Calculated properties

Crystal  Space group  System  Method  Remark  Result
Li4BaMg2  Cmmm  -  r2SCAN+rVV10  -  net moment 0.00 μB/atom
monoclinic TaAlO4  C2/m, #12  -  HSEsol  -  net moment 0.00 μB/atom
orthorhombic Ru2Mo  Cmcm, #63  (3 1 1) surface plane, sites: 2  the study of adsorption in the RPA (on RPBE's orbitals and structures)  -  energy of CO on one atom less that at its best other site, in the RPA 0.42 eV
Ca3Pt2Si2  Pbcm  (110) surface  r2SCAN  -  surface energy 1.00 J/m2
orthorhombic Co5Sc2B4  Pbam, #55  -  r2SCAN  -  net moment 0.36 μB/atom
orthorhombic AgCaAsO4  Cmcm, #63  -  r2SCANh  -  energy of formation -1.85 eV/atom
orthorhombic Ga2PdZr  Pnma, #62  (1 0 1) surface plane  r2SCAN  -  surface energy 1.55 J/m2
rhombohedral ordered Cd0.4Zn0.6S  R3m, #160  -  r2SCAN+rVV10  -  volume 21.5 Å³/atom
orthorhombic ZnNi2P  Pnma, #62  (1 1 0) surface plane, without spin polarization  r2SCAN  -  work function 4.86 eV
rhombohedral Ir2La4Cl  R-3m, #166  -  r2SCAN  -  energy of formation -1.15 eV/atom
Rb24Pb7SbF48  P1  -  r2SCAN  the magnetic order is undecided  net moment 0.01 μB/atom
half-Heusler SnNiTi  -  -  a search for surface states (r2SCAN)  -  calculated semilocal surface band gap 0.48 eV